First-principles data

Crystal  Symmetry  Theory  Remark  Enthalpy of formation [eV per atom]
MgPbZnSe3  P3m1  PBEsol  -  -0.7
CsMg3ZnPAs2  Pmm2  PET-OMat-S (machine-learned potential)  -  -0.6
Mg2GdPd  I4/mmm  MACE-MPA-0 (machine-learned potential)  doubtful  -0.3
TaPd  P4/nmm  PET-OMat-S (machine-learned potential)  -  -0.4
Rb2CsRhF6  Fm-3m  r²SCAN  -  -2.6
ordered PtZrMo0.5W0.5S6  C2  rev-vdW-DF2  -  -0.8
AgSO4 (silver(II) sulfate)  I-4  AM05  -  -0.8
Nb2Ru7Co  P3m1  PBEsol  -  0.1
Ca2ZnGe  Fm-3m  AM05  -  -0.4
MnV5Cr2  I4/mmm  PBEsol  -  -0.1
Au2NiIn  I4/mmm  r²SCAN  -  0.0
ordered Sc0.75Al0.25N  P2/m  rev-vdW-DF2  doubtful: it includes the strain energy of another functional's geometry  -1.9